Calculated properties

## H3PO4-induced splitting of Si(OSiH3)2F-OSiH3 (SiO2 model cluster) at its Si–O bond with H3O⁺ as co-reactant under aqueous conditions, 3 further explicit waters, etchant at 1 mol/L, its parts already together, associative path
PBE0-D3(BJ)/SMD//B3LYP-D4 results
remark: this method missed its lab check
ΔG‡(25 °C, largest rise from reactants or any earlier minimum): 70.1 kJ mol⁻¹
log₁₀(k_TST/s⁻¹) per bond (25 °C, [preassociated etchant] = 1 M): 0.5

## amorphous Ga-Zn oxide (Ga:Zn = 1:5), O atom (bonded to 3 Zn at 1.89 to 1.91 Å), defect-free, quenched sample 3
LAK on r2SCAN geometries results
remark: such values missed their lab check; a learned potential made the glass
¹⁷O quadrupole coupling constant (C_Q): 4.29 MHz